r²SCAN run on Sr2CaO3(10-12) surface in P-3m1, terminated by Sr2CaO3 over Sr2CaO3, from the bulk band edges finished: VBM depth below vacuum = 4.07 eV
r²SCAN with HSE06 band edges run on chalcopyrite CuGaSe2 in I-42d, Se vacancy finished: (2+/0) charge transition level above the VBM = 0.12 eV, (2+/0) charge transition level below the CBM = 1.22 eV, (0/-) charge transition level above the VBM = 1.09 eV, (0/-) charge transition level below the CBM = 0.26 eV, (-/2-) charge transition level above the VBM = 1.34 eV, (-/2-) charge transition level below the CBM = 0.01 eV
r²SCAN run on SrMg2V2O8(1 1 0) surface in I4_1cd, terminated by half a plane of O over O (out of MgV2O4), MgV2O3 (out of MgV2O4), half a plane of O and O finished: displacement of surface oxygen atoms away from the middle of the slab = -0.16 Å
r²SCAN run on Ba3CaIr2O9 in P-3m1, (0001) surface, ending in Ca over Ba finished: work function φ = 1.86 eV
r²SCAN+rVV10 run on PtPS4(1 1 0) surface in P-1, terminated by S over S and S finished: displacement of surface sulfur atoms away from the middle of the slab = 0.01 Å
r²SCAN+rVV10 run on Sm3Au3Bi4 in I-43d, hole trapped by its own lattice distortion (remark: no self-trapped carrier was found) finished: stabilisation energy of the self-trapped state = 0.00 eV
r²SCAN with HSE06 band edges run on AgBO2 in Cc, N on O's site, site 4a at 0.08 0.04 0.29 (remark: further charges may be stable) finished: zero-phonon transition energy for electron capture by the q = 0 defect = 1.54 eV, relaxation energy for electron capture in charge state 0 = 0.61 eV, average phonon energy ⟨ħω⟩ for electron trapping at a defect of charge 0 = 78 meV, classical energy barrier to non-radiative electron capture by the defect in charge state 0 = 0.36 eV, Eem (radiative e⁻ capture, initial charge 0) = 0.93 eV, FWHM at 300 K of the luminescence from electron capture by a centre of charge 0 = 0.54 eV
r²SCAN+rVV10 run on CuVP2S6 in P1 finished: exfoliation energy = 18.8 meV/Å^2, E_exf per atom = 58 meV/atom, electrostatic potential step across the monolayer = 0.62 eV, net moment μ_net of the free-standing layer = 2 μB per formula unit